Q: What does RPBE give for the clean RuAl(110) surface with an adsorbed Rh_4 cluster (most favorable adsorption geometry found, cluster unreacted with the surface) (remark: the same calculation in r2SCAN+rVV10 missed its lab check; a larger cell may hold a lower, longer shape)?
A: The island binding energy per atom with respect to well-separated adatoms (> 0 if bound) is 0.24 eV, the detachment energy of one atom to an isolated adatom is 0.10 eV, the formation energy per atom relative to the bulk metal is 0.42 eV, the per-atom atomization energy of the supported cluster, to free atoms and the bare surface is 4.57 eV and the reaction energy for dissociation into adsorbed fragments of 2 and 2 atoms is 0.38 eV.

Q: What does GGA-PBEsol give for a 6-atom W cluster on TiN(111), with a full layer of O in the places of the next N, and H on one O in three (most favorable adsorption geometry found, cluster unreacted with the surface) (remark: the same calculation in r2SCAN+rVV10 missed its lab check; a larger cell may hold a lower, longer shape; rests on an intact structure that is metastable against reacting with the surface; an idealized termination)?
A: The island binding energy per atom with respect to well-separated adatoms (> 0 if bound) is 2.38 eV, the detachment energy of one atom to an isolated adatom is 3.97 eV, the formation energy per atom relative to the bulk metal is 3.10 eV, the per-atom atomization energy of the supported cluster, to free atoms and the bare surface is 6.04 eV, the reaction energy for dissociation into adsorbed fragments of 4 and 2 atoms is 7.37 eV and the reaction energy for dissociation into adsorbed fragments of 3 and 3 atoms is 7.40 eV.